Task: estimate the PET-MAD-S 1.6 (machine-learned potential) result for Be1 P4 Si2 Zn1 [I-4, #82].
Answer: V/N 17.8 Å^3/atom

Task: estimate the SevenNet-l3i5 (machine-learned potential) result for Sn2GeSi9 [P3m1] (+1.2% uniaxial strain along [0001]).
Answer: V/N 23.2 Å^3/atom

Task: estimate the r²SCAN result for Cd6SSe4Te [P3m1].
Answer: V/N 29.3 Å^3/atom

Task: estimate the LDA result for Ge1 Hg1 Sb2 [R-3m, #166].
Answer: V/N 24.2 Å^3/atom